{"compound": "rutile SnO2", "space_group": "P42/mnm", "system": "N on O's site next to interstitial H, charge +1, spin 1/2, about Cs symmetry, nucleus: Sn with 5 O at 2.03 to 2.07 Å and 1 N at 2.13 Å, 2.13 Å from the atom with the most spin", "method": "r2SCAN on HSE06 geometries", "remark": "a lower, rearranged state exists; the isotropic part lacks core polarization", "isotropic ¹¹⁹Sn hyperfine coupling constant A_iso [MHz]": 277, "axial hyperfine parameter b(¹¹⁹Sn) in A∥ = a + 2b [MHz]": 9.49}